First-principles data

Calculations on CsRbC2N2 [Pm] (1/1 superlattice) with DFT-r2SCAN yield a directionally averaged hole effective mass (harmonic mean) of 2.094 m₀ and a median optical transition energy E_med of 11.04 eV.
Calculations on scheelite-type CaMoO4 [I41/a] with DFT-HSE06 yield a directionally averaged hole effective mass (harmonic mean) of 2.126 m₀.
With WC, we obtain for NaSrSb [F-43m] a directionally averaged hole effective mass (harmonic mean) of 3.352 m₀.
Calculations on RbBrF [I4/mmm] with DFT-PBEsol yield a directionally averaged hole effective mass (harmonic mean) of 2.213 m₀.